Computed values

At the HSE06 (partly with r2SCAN force constants) + T-matrix and Boltzmann transport level, H_i in 4H-SiC (4H polytype, charge +1, no free-carrier scattering, 1e20 defects/cm³) (remark: the same calculation in r2SCAN missed its lab check on dopants that give free carriers; the defect's scattering is probably a little low; rough, as an atom is too loosely held to be harmonic) shows a mean defect-induced phonon scattering rate at 2 THz of 0.37 ns⁻¹, a mean defect-induced phonon scattering rate at 3 THz of 5.2 ns⁻¹, a mean defect-induced phonon scattering rate at 4 THz of 200 ns⁻¹, a mean defect-induced phonon scattering rate at 6 THz of 39 ns⁻¹, a mean defect-induced phonon scattering rate at 8 THz of 25 ns⁻¹ and a mean defect-induced phonon scattering rate at 12 THz of 61 ns⁻¹.
At the PBEsol (partly with r2SCAN force constants) + T-matrix and Boltzmann transport level, N_Ge in diamond-cubic Ge in No. 227 (charge -1, no free-carrier scattering, 1e20 defects/cm³) (remark: the same calculation in r2SCAN missed its lab check on dopants that give free carriers; from a small supercell, whose images affect the defect strongly; the host's gap nearly or wholly closes in this functional; the force constants are rough) shows a mean defect-induced phonon scattering rate at 0.5 THz of 0.052 ns⁻¹, a mean defect-induced phonon scattering rate at 1 THz of 0.88 ns⁻¹, a mean defect-induced phonon scattering rate at 1.5 THz of 5.5 ns⁻¹, a mean defect-induced phonon scattering rate at 2 THz of 23 ns⁻¹, a mean defect-induced phonon scattering rate at 3 THz of 35 ns⁻¹ and a mean defect-induced phonon scattering rate at 4 THz of 9.0 ns⁻¹.
According to r2SCAN + T-matrix and Boltzmann transport, a substitutional manganese atom in C in Fd$\bar{3}$m, No. 227 (q = +1, S = 2/2, without phonon–carrier scattering, n$_{def}$ = 1×10²⁰ cm⁻³) (remark: this method missed its lab check on dopants that give free carriers; leaves out scattering by the defect's spin or reorientation) has a mean defect-induced phonon scattering rate at 4 THz of 1.7 ns⁻¹, a mean defect-induced phonon scattering rate at 6 THz of 50 ns⁻¹, a mean defect-induced phonon scattering rate at 8 THz of 390 ns⁻¹, a mean defect-induced phonon scattering rate at 12 THz of 63 ns⁻¹, a mean defect-induced phonon scattering rate at 16 THz of 130 ns⁻¹ and a mean defect-induced phonon scattering rate at 24 THz of 110 ns⁻¹.
At the HSE06 (partly with r2SCAN force constants) + T-matrix and Boltzmann transport level, S_Si in Si-I (charge +2, no free-carrier scattering, 1e20 defects/cm³) (remark: the same calculation in r2SCAN missed its lab check on dopants that give free carriers; from a small supercell, whose images affect the defect strongly) shows a mean defect-induced phonon scattering rate at 1 THz of 0.027 ns⁻¹, a mean defect-induced phonon scattering rate at 1.5 THz of 0.15 ns⁻¹, a mean defect-induced phonon scattering rate at 2 THz of 0.51 ns⁻¹, a mean defect-induced phonon scattering rate at 3 THz of 3.8 ns⁻¹, a mean defect-induced phonon scattering rate at 4 THz of 29 ns⁻¹ and a mean defect-induced phonon scattering rate at 6 THz of 33 ns⁻¹.
According to PBEsol (partly with r2SCAN force constants) + T-matrix and Boltzmann transport, Fe_Mg in periclase (MgO) (charge +1, 5 unpaired electrons, no free-carrier scattering, 1e20 defects/cm³) (remark: the same calculation in r2SCAN missed its lab check on dopants that give free carriers; the defect's scattering is probably a little low; leaves out scattering by the defect's spin or reorientation) has a mean defect-induced phonon scattering rate at 2 THz of 0.20 ns⁻¹, a mean defect-induced phonon scattering rate at 3 THz of 1.3 ns⁻¹, a mean defect-induced phonon scattering rate at 4 THz of 8.2 ns⁻¹, a mean defect-induced phonon scattering rate at 6 THz of 160 ns⁻¹, a mean defect-induced phonon scattering rate at 8 THz of 43 ns⁻¹ and a mean defect-induced phonon scattering rate at 12 THz of 84 ns⁻¹.
At the PBEsol (partly with r2SCAN force constants) + T-matrix and Boltzmann transport level, C on In's site in zinc-blende InP in F-43m (charge +1, no free-carrier scattering, 1e20 defects/cm³) (remark: the same calculation in r2SCAN missed its lab check on dopants that give free carriers; the defect's scattering is probably a little low) shows a mean defect-induced phonon scattering rate at 0.5 THz of 0.077 ns⁻¹, a mean defect-induced phonon scattering rate at 1 THz of 2.1 ns⁻¹, a mean defect-induced phonon scattering rate at 1.5 THz of 25 ns⁻¹, a mean defect-induced phonon scattering rate at 2 THz of 65 ns⁻¹ and a mean defect-induced phonon scattering rate at 3 THz of 300 ns⁻¹.
At the r2SCAN + T-matrix and Boltzmann transport level, Zn_Ga in monoclinic Ga2O3 (tetrahedral Ga site, charge -1, no free-carrier scattering, 1e20 defects/cm³) (remark: this method missed its lab check on dopants that give free carriers; the defect's scattering is probably a little low; the longest shear waves are probably too slow) shows a mean defect-induced phonon scattering rate at 1 THz of 0.084 ns⁻¹.
At the PBEsol (partly with r2SCAN force constants) + T-matrix and Boltzmann transport level, Se_N in wurtzite AlN in No. 186 (charge -1, no free-carrier scattering, 1e20 defects/cm³) (remark: the same calculation in r2SCAN missed its lab check on dopants that give free carriers; the defect's scattering is probably a little low) shows a mean defect-induced phonon scattering rate at 2 THz of 2.2 ns⁻¹, a mean defect-induced phonon scattering rate at 3 THz of 26 ns⁻¹, a mean defect-induced phonon scattering rate at 4 THz of 330 ns⁻¹, a mean defect-induced phonon scattering rate at 6 THz of 140 ns⁻¹, a mean defect-induced phonon scattering rate at 8 THz of 190 ns⁻¹ and a mean defect-induced phonon scattering rate at 12 THz of 190 ns⁻¹.
At the HSE06 (partly with r2SCAN force constants) + T-matrix and Boltzmann transport level, Zn on In's site in wurtzite InN in P63mc (charge -1, no free-carrier scattering, 1e20 defects/cm³) (remark: the same calculation in r2SCAN missed its lab check on dopants that give free carriers; the defect's scattering is probably a little low) shows a mean defect-induced phonon scattering rate at 0.5 THz of 0.0052 ns⁻¹, a mean defect-induced phonon scattering rate at 1 THz of 0.088 ns⁻¹, a mean defect-induced phonon scattering rate at 1.5 THz of 0.47 ns⁻¹, a mean defect-induced phonon scattering rate at 2 THz of 1.6 ns⁻¹, a mean defect-induced phonon scattering rate at 3 THz of 23 ns⁻¹ and a mean defect-induced phonon scattering rate at 4 THz of 24 ns⁻¹.
At the r2SCAN + T-matrix and Boltzmann transport level, Ge_Si in β-Si3N4 (charge -2, Ge relaxed off the site, like an interstitial beside a vacancy, no free-carrier scattering, 1e20 defects/cm³) (remark: this method missed its lab check on dopants that give free carriers; the defect's scattering is probably a little low; this method makes the pure crystal's conductivity far too high) shows a mean defect-induced phonon scattering rate at 2 THz of 1.2 ns⁻¹, a mean defect-induced phonon scattering rate at 3 THz of 13 ns⁻¹, a mean defect-induced phonon scattering rate at 4 THz of 170 ns⁻¹, a mean defect-induced phonon scattering rate at 6 THz of 140 ns⁻¹, a mean defect-induced phonon scattering rate at 8 THz of 180 ns⁻¹ and a mean defect-induced phonon scattering rate at 12 THz of 150 ns⁻¹.
According to HSE06 (partly with r2SCAN force constants) + T-matrix and Boltzmann transport, Sb on Be's site in wurtzite BeO in P63mc (charge +1, no free-carrier scattering, 1e20 defects/cm³) (remark: the same calculation in r2SCAN missed its lab check on dopants that give free carriers; the defect's scattering is probably a little low) has a mean defect-induced phonon scattering rate at 3 THz of 400 ns⁻¹, a mean defect-induced phonon scattering rate at 4 THz of 59 ns⁻¹, a mean defect-induced phonon scattering rate at 6 THz of 70 ns⁻¹, a mean defect-induced phonon scattering rate at 8 THz of 120 ns⁻¹, a mean defect-induced phonon scattering rate at 12 THz of 160 ns⁻¹ and a mean defect-induced phonon scattering rate at 16 THz of 190 ns⁻¹.
At the r2SCAN + T-matrix and Boltzmann transport level, F on O's site in rutile SnO2 in P42/mnm (charge +1, no free-carrier scattering, 1e20 defects/cm³) (remark: this method missed its lab check on dopants that give free carriers; the defect's scattering is probably a little low) shows a mean defect-induced phonon scattering rate at 1.5 THz of 0.20 ns⁻¹, a mean defect-induced phonon scattering rate at 2 THz of 0.82 ns⁻¹, a mean defect-induced phonon scattering rate at 3 THz of 9.6 ns⁻¹, a mean defect-induced phonon scattering rate at 4 THz of 14 ns⁻¹, a mean defect-induced phonon scattering rate at 6 THz of 34 ns⁻¹ and a mean defect-induced phonon scattering rate at 8 THz of 45 ns⁻¹.
At the HSE06 (partly with r2SCAN force constants) + T-matrix and Boltzmann transport level, F_As in ZB InAs (charge +2, F relaxed off the site, no free-carrier scattering, 1e20 defects/cm³) (remark: the same calculation in r2SCAN missed its lab check on dopants that give free carriers; the defect's scattering is probably a little low) shows a mean defect-induced phonon scattering rate at 0.5 THz of 0.75 ns⁻¹, a mean defect-induced phonon scattering rate at 1 THz of 31 ns⁻¹, a mean defect-induced phonon scattering rate at 1.5 THz of 78 ns⁻¹ and a mean defect-induced phonon scattering rate at 2 THz of 81 ns⁻¹.
According to PBEsol (partly with r2SCAN force constants) + T-matrix and Boltzmann transport, Be_Zn in B4 ZnO (neutral, 1e20 defects/cm³) (remark: the same calculation in r2SCAN missed its lab check; the longest shear waves are probably too slow) has a mean defect-induced phonon scattering rate at 0.5 THz of 0.046 ns⁻¹ and a mean defect-induced phonon scattering rate at 1 THz of 0.53 ns⁻¹.
According to HSE06 (partly with r2SCAN force constants) + T-matrix and Boltzmann transport, P_Al in B3 AlAs (charge +2, no free-carrier scattering, 1e20 defects/cm³) (remark: the same calculation in r2SCAN missed its lab check on dopants that give free carriers; the defect's scattering is probably a little low) has a mean defect-induced phonon scattering rate at 0.5 THz of 0.0030 ns⁻¹, a mean defect-induced phonon scattering rate at 1 THz of 0.074 ns⁻¹, a mean defect-induced phonon scattering rate at 1.5 THz of 0.53 ns⁻¹, a mean defect-induced phonon scattering rate at 2 THz of 3.9 ns⁻¹, a mean defect-induced phonon scattering rate at 3 THz of 47 ns⁻¹ and a mean defect-induced phonon scattering rate at 4 THz of 29 ns⁻¹.
At the r2SCAN + T-matrix and Boltzmann transport level, a vacancy on Ge's site in rutile GeO2 in P42/mnm (charge -4, no free-carrier scattering, 1e20 defects/cm³) (remark: this method missed its lab check on dopants that give free carriers; the defect's scattering is probably a little low; the change in the bonds probably reaches beyond the atoms calculated; a lower structure may have been missed; this charge state may not be the stable one) shows a mean defect-induced phonon scattering rate at 1.5 THz of 1.5 ns⁻¹, a mean defect-induced phonon scattering rate at 2 THz of 4.3 ns⁻¹, a mean defect-induced phonon scattering rate at 3 THz of 23 ns⁻¹, a mean defect-induced phonon scattering rate at 4 THz of 110 ns⁻¹, a mean defect-induced phonon scattering rate at 6 THz of 180 ns⁻¹ and a mean defect-induced phonon scattering rate at 8 THz of 220 ns⁻¹.
According to PBEsol (partly with r2SCAN force constants) + T-matrix and Boltzmann transport, P on O's site in α-Al2O3 in R-3c (charge +5, P relaxed off the site, like an interstitial beside a vacancy, no free-carrier scattering, 1e20 defects/cm³) (remark: the same calculation in r2SCAN missed its lab check on dopants that give free carriers; the defect's scattering is probably a little low) has a mean defect-induced phonon scattering rate at 2 THz of 6.0 ns⁻¹, a mean defect-induced phonon scattering rate at 3 THz of 99 ns⁻¹, a mean defect-induced phonon scattering rate at 4 THz of 250 ns⁻¹, a mean defect-induced phonon scattering rate at 6 THz of 350 ns⁻¹, a mean defect-induced phonon scattering rate at 8 THz of 320 ns⁻¹ and a mean defect-induced phonon scattering rate at 12 THz of 320 ns⁻¹.
At the HSE06 (partly with r2SCAN force constants) + T-matrix and Boltzmann transport level, Si_i in 3C-GaP (charge +2, no free-carrier scattering, 1e20 defects/cm³) (remark: the same calculation in r2SCAN missed its lab check on dopants that give free carriers; the defect's scattering is probably a little low; from a small supercell, whose images affect the defect strongly) shows a mean defect-induced phonon scattering rate at 0.5 THz of 0.0038 ns⁻¹, a mean defect-induced phonon scattering rate at 1 THz of 0.077 ns⁻¹, a mean defect-induced phonon scattering rate at 1.5 THz of 0.68 ns⁻¹, a mean defect-induced phonon scattering rate at 2 THz of 4.9 ns⁻¹ and a mean defect-induced phonon scattering rate at 3 THz of 73 ns⁻¹.
According to PBEsol (partly with r2SCAN force constants) + T-matrix and Boltzmann transport, F_O in monoclinic HfO2 in No. 14 (threefold O site, charge -1, no free-carrier scattering, 1e20 defects/cm³) (remark: the same calculation in r2SCAN missed its lab check on dopants that give free carriers; the defect's scattering is probably a little low; the change in the bonds probably reaches beyond the atoms calculated; the host's anharmonic force constants fit less well than usual; sensitive to a small gap between the defect's levels) has a mean defect-induced phonon scattering rate at 1.5 THz of 4.4 ns⁻¹, a mean defect-induced phonon scattering rate at 2 THz of 15 ns⁻¹, a mean defect-induced phonon scattering rate at 3 THz of 60 ns⁻¹, a mean defect-induced phonon scattering rate at 4 THz of 71 ns⁻¹, a mean defect-induced phonon scattering rate at 6 THz of 63 ns⁻¹ and a mean defect-induced phonon scattering rate at 8 THz of 92 ns⁻¹.
At the PBEsol (partly with r2SCAN force constants) + T-matrix and Boltzmann transport level, P_As in zinc-blende GaAs (neutral, 1e20 defects/cm³) (remark: the same calculation in r2SCAN missed its lab check) shows a mean defect-induced phonon scattering rate at 0.5 THz of 0.0059 ns⁻¹, a mean defect-induced phonon scattering rate at 1 THz of 0.11 ns⁻¹, a mean defect-induced phonon scattering rate at 1.5 THz of 0.90 ns⁻¹, a mean defect-induced phonon scattering rate at 2 THz of 6.1 ns⁻¹, a mean defect-induced phonon scattering rate at 3 THz of 28 ns⁻¹ and a mean defect-induced phonon scattering rate at 4 THz of 4.4 ns⁻¹.
At the r2SCAN + T-matrix and Boltzmann transport level, Sn_Ga in wurtzite GaN (charge +1, no free-carrier scattering, 1e20 defects/cm³) (remark: this method missed its lab check on dopants that give free carriers; the defect's scattering is probably a little low) shows a mean defect-induced phonon scattering rate at 1 THz of 0.031 ns⁻¹, a mean defect-induced phonon scattering rate at 1.5 THz of 0.19 ns⁻¹, a mean defect-induced phonon scattering rate at 2 THz of 0.75 ns⁻¹, a mean defect-induced phonon scattering rate at 3 THz of 8.7 ns⁻¹, a mean defect-induced phonon scattering rate at 4 THz of 68 ns⁻¹ and a mean defect-induced phonon scattering rate at 6 THz of 24 ns⁻¹.
According to HSE06 (partly with r2SCAN force constants) + T-matrix and Boltzmann transport, Sb_B in zinc-blende BP (charge +2, no free-carrier scattering, 1e20 defects/cm³) (remark: the same calculation in r2SCAN missed its lab check on dopants that give free carriers; from a small supercell, whose images affect the defect strongly) has a mean defect-induced phonon scattering rate at 1.5 THz of 0.60 ns⁻¹, a mean defect-induced phonon scattering rate at 2 THz of 2.5 ns⁻¹, a mean defect-induced phonon scattering rate at 3 THz of 43 ns⁻¹, a mean defect-induced phonon scattering rate at 4 THz of 690 ns⁻¹, a mean defect-induced phonon scattering rate at 6 THz of 65 ns⁻¹ and a mean defect-induced phonon scattering rate at 8 THz of 110 ns⁻¹.
At the r2SCAN + T-matrix and Boltzmann transport level, a vacant N lattice site in zinc-blende BN (charge +3, no free-carrier scattering, 1e20 defects/cm³) (remark: this method missed its lab check on dopants that give free carriers; the defect's scattering is probably a little low; a lower structure may have been missed; this charge state may not be the stable one) shows a mean defect-induced phonon scattering rate at 3 THz of 0.47 ns⁻¹, a mean defect-induced phonon scattering rate at 4 THz of 1.5 ns⁻¹, a mean defect-induced phonon scattering rate at 6 THz of 8.4 ns⁻¹, a mean defect-induced phonon scattering rate at 8 THz of 28 ns⁻¹, a mean defect-induced phonon scattering rate at 12 THz of 130 ns⁻¹ and a mean defect-induced phonon scattering rate at 16 THz of 230 ns⁻¹.
According to PBEsol (partly with r2SCAN force constants) + T-matrix and Boltzmann transport, Cr on B's site in cubic BAs in F-43m (charge +1, 2 unpaired electrons, no free-carrier scattering, 1e20 defects/cm³) (remark: the same calculation in r2SCAN missed its lab check on dopants that give free carriers; leaves out scattering by the defect's spin or reorientation; from a small supercell, whose images affect the defect strongly) has a mean defect-induced phonon scattering rate at 1.5 THz of 1.2 ns⁻¹, a mean defect-induced phonon scattering rate at 2 THz of 6.4 ns⁻¹, a mean defect-induced phonon scattering rate at 3 THz of 200 ns⁻¹, a mean defect-induced phonon scattering rate at 4 THz of 120 ns⁻¹, a mean defect-induced phonon scattering rate at 6 THz of 68 ns⁻¹ and a mean defect-induced phonon scattering rate at 8 THz of 50 ns⁻¹.
According to HSE06 (partly with r2SCAN force constants) + T-matrix and Boltzmann transport, Ga_Al in B3 AlP (neutral, 1e20 defects/cm³) (remark: the same calculation in r2SCAN missed its lab check) has a mean defect-induced phonon scattering rate at 1 THz of 0.096 ns⁻¹, a mean defect-induced phonon scattering rate at 1.5 THz of 0.63 ns⁻¹, a mean defect-induced phonon scattering rate at 2 THz of 3.1 ns⁻¹, a mean defect-induced phonon scattering rate at 3 THz of 75 ns⁻¹, a mean defect-induced phonon scattering rate at 4 THz of 69 ns⁻¹ and a mean defect-induced phonon scattering rate at 6 THz of 38 ns⁻¹.
At the PBEsol (partly with r2SCAN force constants) + T-matrix and Boltzmann transport level, Y_In in rhombohedral ZnInGaO4 in No. 160 (ordered model, neutral, 1e20 defects/cm³) (remark: the same calculation in r2SCAN missed its lab check; the real, disordered material conducts heat much less well) shows a mean defect-induced phonon scattering rate at 0.5 THz of 0.0029 ns⁻¹, a mean defect-induced phonon scattering rate at 1 THz of 0.044 ns⁻¹, a mean defect-induced phonon scattering rate at 1.5 THz of 0.22 ns⁻¹, a mean defect-induced phonon scattering rate at 2 THz of 0.69 ns⁻¹, a mean defect-induced phonon scattering rate at 3 THz of 7.9 ns⁻¹ and a mean defect-induced phonon scattering rate at 4 THz of 7.8 ns⁻¹.